{"formula": "bulk diffusion of Al in fcc Cu", "xc": "r2SCAN", "remark": "this method missed its lab check", "energy of the substitutional Al above the most stable state of Al there [eV]": 0.00, "energy of the pair of substitutional Al and a vacancy on Cu sites above the most stable state of Al there [eV]": 1.13}